According to harmonic transition-state theory on r²SCAN+rVV10//rev-vdW-DF2, the reaction C2H6* → C2H5* + H* on Mo(111) (remark: the same calculation in rev-vdW-DF2 missed its lab check on barriers) has a log10(k$_f$/s⁻¹) at 200 °C of 7.4, a log10(k$_f$/s⁻¹) at 300 °C of 8.2, a log10(k$_f$/s⁻¹) at 400 °C of 8.8, a log₁₀(k_−1/s⁻¹), reverse step, per site with θ = 1 for each reacting adsorbate, T = 300 °C of 3.3 and a log₁₀ of the surface reaction probability per collision from the gas phase at 300 °C of -2.9. According to CCSD(T)//ωB97X-D3(BJ), gaseous AlH(OiPr) (name: hydrido(isopropoxo)aluminium) (remark: not checked against measurements) has an ionisation energy (vertical) of 7.58 eV, an adiabatic ionisation energy of 6.66 eV, an EA_vert of 0.87 eV, an adiabatic electron affinity of 1.24 eV and a vertical detachment energy (VDE) of the anion of 1.57 eV. At the r²SCAN+rVV10 level, a 5-atom Ir cluster on bare β-Mo2N(001) (lowest form found, unreacted with the surface) (remark: this method missed its lab check; rests on an intact structure that is metastable against reacting with the surface; the slab's magnetism may be an artefact) shows a per-atom dissociation energy of the supported cluster into isolated adatoms of 0.21 eV, an energy to remove one atom from the cluster as an isolated adatom of 0.56 eV, an E$_{form}$ per atom (vs. bulk metal) of 0.95 eV, an E$_{bind}$ per atom, free-atom reference (positive = stable) of 6.63 eV and an energy cost of dividing into two surface-bound clusters with 3 and 2 atoms of 1.72 eV. According to r²SCAN+rVV10, Mn_2 adsorbed on a 2D h-BN monolayer (minimum-energy piled-up or vertical arrangement) has a minimum Mn-Mn interatomic distance in the cluster of 2.23 Å, a nearest-neighbor distance to a surface B atom of 2.27 Å, a cluster net charge from Bader analysis of 0.35 e, a μ$_{spin}$(cluster), Hirshfeld of 1.9 Bohr magnetons and an adhesion energy of the cluster to the support, without cluster relaxation energy (positive = attractive) of 0.24 eV. According to ωB97X-D3(BJ), gaseous GaMe(OtBu) (name: (tert-butoxo)(methyl)gallium) has a Hirshfeld charge of the gallium atom of 0.36 e, a methyl ligand charge (Hirshfeld) of -0.11 e, a t-butoxide ligand charge (Hirshfeld) of -0.25 e, a Hirshfeld spin on Ga of 0.67, a Hirshfeld spin population ρ$_s$(CH₃) of 0.19 and a Hirshfeld spin population on the tert-butoxide ligand of 0.14. At the PBE0-D3(BJ)//ωB97X-D3(BJ) level, F atom elimination from C$_2$F$_5$Cl upon gas-phase electron capture to leave the CF$_3$CFCl⁻ anion (parent molecule: chloropentafluoroethane) (remark: not checked against measurements) shows a minimum energy thermochemically required for the reaction at 0 K of 2.95 eV. According to HSE06 on r²SCAN geometries, an O atom (bonded to 1 In and 2 Ga; 3.56 Å from the defect) at an O vacancy (charge 0; the missing O was bonded to 2 In and 2 Ga; nearest metals Ga at 1.8 Å, In at 1.8 Å, Ga at 2.2 Å, In at 2.8 Å and Ga at 3.5 Å) in non-crystalline In-Ga oxide of metal composition In:Ga = 1:2 (remark: such values missed their lab check; a learned potential made the glass; includes a lasting rearrangement of the glass) has a ¹⁷O QCC (C_Q) of 5.36 MHz. According to r²SCAN+rVV10, polar o-Hf$_{0.25}$Zr$_{0.75}$O$_2$ with 6.25% of the cations replaced by Ce (fully relaxed, single Zr$_{23}$Hf$_7$Ce$_2$O$_{64}$ SQS) (remark: not checked against measurements) has a theoretical band gap (counting any defect levels) of 2.38 eV. At the HSE06-D3(BJ)//r²SCAN+rVV10 level, a full inhibitor layer of aniline (bound by aniline → C6H6N* + H*) on amorphous Al$_2$O$_3$ with no terminating surface groups (surface cell area 1.11 nm², 2.7 molecules nm⁻²) (remark: r2SCAN+rVV10 missed its lab check on layers' densities and losses; one patch of a glass that a learned potential made) shows a mean reaction energy, ΔE$_{rxn}$, per molecule of -1.60 eV and a reaction energy of putting back the most weakly held molecule of -1.41 eV. At the B2GP-PLYP-D3(BJ)//ωB97X-D3(BJ) level, the gas-phase dissociative ionization e⁻ + PCl2(OtBu) → PCl(OtBu) + Cl⁺ + 2 e⁻ (remark: not checked against measurements) shows a minimum energy thermochemically required for the reaction at 0 K of 16.28 eV. According to RPBE//r²SCAN+rVV10, the reaction Si2H6(g) + H* → SiH3* + SiH4(g) (exchange with a surface group; the molecule's Si atom gives one of its own H atoms to the leaving group, and takes the surface's) at a surface Si atom that is rebonded to a step on H-covered Si(001)-2×1 with rebonded SB steps (4.73 nm² cell) (remark: not checked against measurements) has an energy barrier measured from the adsorbed state of 1.59 eV, an E$_{TS}$ relative to separated reactants of 1.94 eV, an E$_a$,rev (from adsorbed products) of 1.92 eV and an overall energy barrier including desorption (largest rise from any state to a later one) of 1.94 eV. At the TASK on r²SCAN+rVV10 geometries level, As-doped 2H-WS$_2$ (P63/mmc) with 1% of S sites substituted (3.7×10²⁰ cm⁻³) (periodically doped bulk layered solid, neutral dopants, cell held at the pristine r2SCAN+rVV10 size and shape, no spin-orbit interaction) (remark: not checked against measurements) shows a number of valence-band holes per acceptor of 1. At the vdW-DF2 level, CF adsorbed on the bare (110) facet of W (0.88 intact molecules per nm²) (remark: the same calculation in r2SCAN+rVV10 missed its lab check) shows an E$_{slab}$+ads − E$_{slab}$ − E$_{ads}$,free of -4.77 eV. At the r2SCAN level, the 7-atomic-layer Ta-terminated rock-salt TaN(111) interlayer between two C11b-type WSi$_2$(110) slabs (bottom-to-top order, 3:7:3 commensurate interface supercell (surface cells per layer), max. strain 3.4%, layer-to-layer twist of close-packed rows 19°, then 19°) (remark: an idealized interface; a lower structure may exist) shows an interface distance d$_{int}$ between TaN and the bottom WSi$_2$ of 2.34 Å, a nearest-neighbor Si-N distance (shortest) across the lower TaN/WSi$_2$ interface of 3.62 Å, a nearest-neighbor Si-Ta distance (shortest) across the lower TaN/WSi$_2$ interface of 2.48 Å, a nearest-neighbor W-N distance (shortest) across the lower TaN/WSi$_2$ interface of 3.76 Å and a nearest-neighbor W-Ta distance (shortest) across the lower TaN/WSi$_2$ interface of 2.68 Å. According to r²SCAN+rVV10, the band of the O-H stretch of hydrogen-bonded OH bonded to Si (the higher in wavenumber of 2 such; one mode per cell) on amorphous Si2N2O with 1.7 NH2, 3.4 OH and 3.4 NH per nm² (1.2 nm² cell) (remark: not checked against measurements; one small patch, and a learned potential made the glass) has an integrated IR absorption intensity per cell, polarised along the surface normal of 12 km/mol. According to scalar-relativistic r²SCAN, the I + Lu system (two neutral atoms in free space) (lowest-energy electronic solution found, classical scattering integral over the repulsive part of the pair potential, energy as E$_{CM}$) (remark: not checked against measurements) has a σ$_{MT}$(E = 100 eV) of 5.82 Å², a σ$_{MT}$(E = 300 eV) of 3.67 Å², a σ$_{MT}$(E = 1000 eV) of 2.06 Å² and a σ$_{MT}$(E = 3000 eV) of 1.16 Å². According to r2SCAN, an O atom (bonded to 1 Ga and 2 Zn; 3.41 Å from the defect) at an O vacancy holding two H (charge +2; as one H on metal and a hydroxyl; the missing O was bonded to 3 In; nearest metals In at 2.1 Å, In at 2.5 Å, Zn at 2.8 Å, In at 2.9 Å and Zn at 3.4 Å) in amorphous oxide with a metal composition of In:Ga:Zn = 4:2:3 (remark: such values missed their lab check; a learned potential made the glass) has a ¹⁷O QCC (C_Q) of 4.35 MHz and an asymmetry parameter η of the electric field gradient tensor of 0.88. According to r2SCAN, L12 PdCu3 (space group Pm-3m) (remark: not checked against measurements) has an open-sheet share of the Fermi surface area of 94 %, a closed electron pocket share of the Fermi surface area of 2 % and a contribution of closed hole sheets to the total Fermi surface area of 5 %. At the r2SCAN level, a nearest-neighbor As$_{Si}$–H$_{i}$ pair in quartz (silica) (space group P3$_2$21) (total magnetic moment 1 μB for q = -1 and 0 μB for q = -2, metastable configuration at q = -1) (remark: one charge is never the lowest (negative U); the pair isn't bound at some charges; such energies were too low in their lab check) shows a vertical photoionisation energy for electron release from charge state -2 of 2.92 eV and an E$_{em}$^vert (h⁺ capture, initial q = -2) of 3.69 eV. At the transition-state theory on RPBE//r²SCAN+rVV10 level, the reaction PH2* → PH* + H* (decomposition of an adsorbed fragment; the group's H moves to a surface Ge atom that is three or more bonds from its site, and its P atom bonds to a surface Sn atom that is bonded to its site) at the two atoms of one dimer (Ge-PH2 and Sn-H) on otherwise unpassivated Ge(001)-(2×1) (surface supercell of 2.56 nm²) (remark: r2SCAN+rVV10 missed its lab check on barriers) shows a log10 k (k in s⁻¹) at 300 °C of -6.8, a log10 k (k in s⁻¹) at 400 °C of -3.9 and a log10 k (k in s⁻¹) at 500 °C of -1.8. At the rev-vdW-DF2 level, the reaction CH2CHC(O)CHCHCHC* → CH2CHC(O)CHCCHC* + H* on Rh(111) shows a transition-state C–H bond length for the bond being broken of 1.61 Å, an abs(ν$_{imag}$) at the TS, rigid slab of 806 cm^-1, a net Bader charge of the adsorbate at the transition state of -0.82 e and a ZPE correction to the forward barrier of -0.16 eV. According to ωB97X-D3(BJ), gaseous ZnEt2(NHMe2)⁻ (doublet, in loosely held pieces, anion of: (dimethylamine)diethylzinc) (remark: the ion is at best metastable) has a distance between the closest pair of zinc and carbon atoms of 2.032 Å and a Zn–N distance of 3.548 Å. At the ωB97M(2)//PBE0-D3(BJ) level, the gas-phase reaction CuCl(PEt3) → CuCl + PEt3 (remark: this method missed its lab check) shows a bond dissociation energy at 298 K (as an enthalpy) of 250.7 kJ/mol. According to r2SCAN, glide on (110) with slip vector 1/2[1-10] in ZrN (zirconium nitride) (space group Fm-3m) (biaxially stretched by 2% in the plane) has a Burgers vector magnitude of the slip of 3.308 Å.